Simulation summary

Within TPSS, tetragonal Zr₃HfO₈ (space group I-42m) (+1.5% isotropic strain within the (100) plane) is found to have a median optical transition energy of 8.101 eV, a total energy per atom referenced to zero strain of 5.833 meV atom⁻¹ and an average in-plane stress (tensile positive) of 5.594 GPa.
orthorhombic ZnCu₂SiTe₄ (space group Ama2) was studied in r²SCAN, where its median optical transition energy equals 3.633 eV and its energy difference ΔE with respect to the I-42m ordered configuration equals 3.580 meV atom⁻¹.
Within PBEsol, cubic Pb₂TiCaO₆ (space group F-43m) is found to have a median optical transition energy of 5.292 eV.
Within MS0, anatase TiO₂ (space group I4₁/amd) (uniaxially strained by -1.5% along [100]) is found to have a median optical transition energy of 6.130 eV, a total energy per atom referenced to zero strain of 2.389 meV atom⁻¹ and an axial stress under uniaxial loading (tensile positive) of -4.234 GPa.
ZnGaSiN3 (space group Cc) was studied in r²SCAN, where its median optical transition energy equals 9.026 eV.
tetragonal AlYO₂S (space group P4mm) was studied in TASK, where its median optical transition energy equals 9.729 eV.
rhombohedral LuYC₃N₆ (space group R3) (in the LuScC₃N₆ lattice) was studied in PBEsol, where its median optical transition energy equals 6.483 eV.
Within MN15-L, monoclinic CdLi₄N₂ (space group C2/m) (-2.4% isotropic strain within the (0001) plane) is found to have a median optical transition energy of 3.743 eV.
Within HLE17, cubic AgSrBaSb (space group F-43m) (in the BaSrAgBi lattice) is found to have a median optical transition energy of 1.373 eV.
InAl2GaAs2Sb2 (space group Cm) was studied in PBEsol, where its median optical transition energy equals 3.347 eV.
rhombohedral ZrHf₃Se₈ (space group R-3m) was studied in rev-vdW-DF2, where its median optical transition energy equals 2.397 eV.
Within TPSS, trigonal PtHfS₃Te (space group P3m1) (uniaxially strained by +3% along [0001]) is found to have a median optical transition energy of 2.814 eV.
Within PBEsol, LaCu2BiO2S2 (space group Cmm2) is found to have a median optical transition energy of 4.631 eV.
Within LDA, tetragonal Ba₅Sb₂OSe (space group P4/mmm) is found to have a median optical transition energy of 3.088 eV and a m_h* (harmonic average over directions) of 0.211 m₀.
Within r²SCAN, B4BiAsSb2 (space group Amm2) (-1.6% biaxial strain in the (001) plane) is found to have a median optical transition energy of 4.916 eV, a total energy per atom referenced to zero strain of 6.587 meV atom⁻¹ and an average in-plane stress (tensile positive) of -3.767 GPa.
Within r²SCAN, trigonal Cu₂SrGeSe₄ (space group P3₂21) is found to have a median optical transition energy of 4.199 eV.